Simulation summary

Compound, Symmetry, Case, Functional, Remark, Result
zircon (ZrSiO4), -, "substitutional Ge impurity at the Si site (Ge_Si), dopant-favourable growth limit, (Δμ_Ge, Δμ_Si) = (-3.25, -6.98) eV with respect to the elements", r²SCAN with HSE06 band edges, not checked against measurements, ΔE_f(q = 0) with the Fermi energy at the VBM 0.27 eV; formation energy with the Fermi level at midgap 0.27 eV
cubic Y2O3, Ia-3, "C on Y's site, on the 24d site with 6 O neighbours at a mean 2.28 Å, in the growth that favours it most, with chemical potentials relative to the elements of 0 eV for C and -5.68 eV for Y", r²SCAN with HSE06 band edges, not checked against measurements, ΔE_f(q = +1) with the Fermi energy at the VBM 0.61 eV; ΔE_f(q = 0) with the Fermi energy at the VBM 4.97 eV; ΔE_f(q = -1) with the Fermi energy at the VBM 7.72 eV; ΔE_f(q = -2) with the Fermi energy at the VBM 12.75 eV; ΔE_f(q = -3) with the Fermi energy at the VBM 17.87 eV; formation energy with the Fermi level at midgap 3.44 eV
hexagonal BN, -, "interstitial Mg (Mg_i), dopant-favourable growth limit, μ_Mg − μ_Mg(elemental) = 0 eV", r²SCAN+rVV10 with HSE06 band edges, a lower state may be missing; an unsure finite-size correction; not checked against measurements, ΔE_f(q = +2) with the Fermi energy at the VBM -2.79 eV; formation energy with the Fermi level at midgap 2.73 eV
ZnTe, -, "substitutional Sb impurity at the Zn site (Sb_Zn), dopant-favourable growth limit, (Δμ_Sb, Δμ_Zn) = (0, -0.85) eV with respect to the elements", r²SCAN+rVV10 with HSE06 band edges, not checked against measurements, ΔE_f(q = +2) with the Fermi energy at the VBM 0.67 eV; ΔE_f(q = +1) with the Fermi energy at the VBM 0.76 eV; ΔE_f(q = 0) with the Fermi energy at the VBM 2.07 eV; ΔE_f(q = -1) with the Fermi energy at the VBM 3.76 eV; ΔE_f(q = -2) with the Fermi energy at the VBM 5.97 eV; formation energy with the Fermi level at midgap 1.93 eV
AlN, -, "substitutional Ce impurity at the Al site (Ce_Al), dopant-favourable growth limit, (Δμ_Ce, Δμ_Al) = (-2.37, -2.23) eV with respect to the elements", r²SCAN with HSE06 band edges, not converged with the cell's size; not checked against measurements, ΔE_f(q = +1) with the Fermi energy at the VBM 0.24 eV; ΔE_f(q = 0) with the Fermi energy at the VBM 3.18 eV; ΔE_f(q = -1) with the Fermi energy at the VBM 8.64 eV; ΔE_f(q = -2) with the Fermi energy at the VBM 14.79 eV; formation energy with the Fermi level at midgap 3.04 eV
monoclinic HfO2, P21/c, "interstitial Cr, in the growth that favours it most, with chemical potentials relative to the elements of 0 eV for Cr", r²SCAN with HSE06 band edges, a lower state may be missing; not checked against measurements, ΔE_f(q = +2) with the Fermi energy at the VBM -4.16 eV; ΔE_f(q = +1) with the Fermi energy at the VBM -0.54 eV; ΔE_f(q = 0) with the Fermi energy at the VBM 4.35 eV; ΔE_f(q = -1) with the Fermi energy at the VBM 9.53 eV; ΔE_f(q = -2) with the Fermi energy at the VBM 14.96 eV; formation energy with the Fermi level at midgap 1.52 eV
rutile MgF2, P42/mnm, "interstitial Si, in the growth that favours it most, with chemical potentials relative to the elements of 0 eV for Si", r²SCAN with HSE06 band edges, a lower state may be missing; not checked against measurements, ΔE_f(q = +1) with the Fermi energy at the VBM 0.97 eV; ΔE_f(q = 0) with the Fermi energy at the VBM 7.93 eV; ΔE_f(q = -1) with the Fermi energy at the VBM 15.83 eV; ΔE_f(q = -2) with the Fermi energy at the VBM 24.76 eV
B4C, Cm, "interstitial Fe, in the growth that favours it most, with chemical potentials relative to the elements of -0.38 eV for Fe", r²SCAN with HSE06 band edges, a lower state may be missing; not checked against measurements, ΔE_f(q = +2) with the Fermi energy at the VBM 1.94 eV; ΔE_f(q = +1) with the Fermi energy at the VBM 2.36 eV; ΔE_f(q = 0) with the Fermi energy at the VBM 4.19 eV; ΔE_f(q = -1) with the Fermi energy at the VBM 7.01 eV; ΔE_f(q = -2) with the Fermi energy at the VBM 10.50 eV; ΔE_f(q = -3) with the Fermi energy at the VBM 14.86 eV
β-Ga2O3, -, "substitutional N impurity at the O site (N_O), 4i site, CN = 3 (Ga), d_avg = 1.87 Å, optimal growth limit for incorporation, with μ_N − μ_N(elemental) = -1.03 eV and μ_O − μ_O(elemental) = -3.3 eV", r²SCAN with HSE06 band edges, not checked against measurements, ΔE_f(q = +1) with the Fermi energy at the VBM 0.69 eV; ΔE_f(q = 0) with the Fermi energy at the VBM 2.08 eV; ΔE_f(q = -1) with the Fermi energy at the VBM 5.12 eV; formation energy with the Fermi level at midgap 2.08 eV
AlAs, -, "substitutional Ge impurity at the As site (Ge_As), dopant-favourable growth limit, (Δμ_Ge, Δμ_As) = (0, -1.25) eV with respect to the elements", r²SCAN with HSE06 band edges, the defect may not keep this charge in a larger cell; not checked against measurements, ΔE_f(q = +2) with the Fermi energy at the VBM 1.23 eV
C-type Sc2O3, -, "interstitial Cu (Cu_i), dopant-favourable growth limit, μ_Cu − μ_Cu(elemental) = 0 eV", r²SCAN with HSE06 band edges, a lower state may be missing; the guest may have taken a host atom's site; not checked against measurements, ΔE_f(q = -1) with the Fermi energy at the VBM 9.55 eV
GaSb, -, "substitutional C impurity at the Ga site (C_Ga), using elemental reference phases for the atomic chemical potentials", DFT-HSE06, an unsure finite-size correction; not checked against measurements, ΔE_f(q = -1) with the Fermi energy at the VBM 5.52 eV